First-principles data

When Mn5ON4 (space group Immm) is calculated with hybrid DFT (HSE06), the theoretical bandgap is 0.00 eV.

We ran DFT (r2SCAN) on TiP-type zirconium monoarsenide (space group P63/mmc) and found that its Im ε_inter at ħω = 3 eV is 12 and its Im ε_inter at ħω = 5 eV is 9.5.

When Cs3Rb2PuO6 (space group C2/m) is calculated with r2SCAN+U, the width of the fully spin-polarized energy window below the VBM is 0.04 eV and the E_CBM(opposite spin) − E_CBM is 0.25 eV.

When AlB2-type uranium diboride is calculated with DFT (r2SCAN), the occupation n_6d per U atom is 2.6, the band center ε_6d − E_F of occupied U states is -3.60 eV, the occupation n_5f per U atom is 2.9, the band center ε_5f − E_F of occupied U states is -1.03 eV, the occupation n_2p per B atom is 2.2 and the band center ε_2p − E_F of occupied B states is -3.75 eV.